At the r2SCAN molecular dynamics level, one impact of a neutral 75 eV Ar atom on Si(100)-(2×1), with one F on each dimer atom (incident along the normal, aimed at a point 0.1 Å from the middle of the widest gap between the top atoms, on a line that passes 1.89 Å from Si 1.2 Å below the top and 0.15 Å from Si 2.5 Å below the top, slab at 0 K, depths below the host's highest atom, negative above it) (remark: one trajectory, not a mean) shows a kinetic energy of the slab (at 21.3 fs) of 0.21 eV, a kinetic energy of the slab (at 25.1 fs) of 3.04 eV, a kinetic energy of the slab (at 26.9 fs) of 14.94 eV, a kinetic energy of the slab (at 87.1 fs) of 50.52 eV, a kinetic energy of the slab (at 211.9 fs) of 7.95 eV and a kinetic energy of the slab (at 336.9 fs) of 5.11 eV.